First-principles data

α-alumina (space group R-3c), Ga-vacancy pair (Ga_{Al}–V_{Al}), charge -2, spin 1/2, about C1 symmetry, nucleus: Al with 6 O at 1.86 to 1.94 Å, 1.89 Å from the atom with the most spin by DFT-HSE06 (remark: the isotropic part lacks core polarization) => ²⁷Al isotropic hyperfine coupling constant -19.7 MHz, axial part b of the aluminum-27 hyperfine interaction (A∥ = A_iso + 2b) 1.10 MHz